Computed values

At the r2SCAN+rVV10 level, the perovskite compound KNbO₃ ((001) film at -3% biaxial strain, space group P4mm, pseudocubic axes a ≤ b) (remark: not checked against measurements) shows an average polar shift of Nb in the a direction of 0.000 Å, a mean polar off-centring of niobium along the b axis of 0.000 Å and an average polar displacement of Nb along c of 0.253 Å. At the r2SCAN+rVV10 level, the perovskite compound NaNbO₃ (stress-free, space group Cc, pseudocubic axes a ≤ b ≤ c) (remark: not checked against measurements; functionals give different space groups) shows an average polar shift of Nb in the a direction of 0.123 Å, a mean polar off-centring of niobium along the b axis of 0.127 Å and an average polar displacement of Nb along c of 0.127 Å.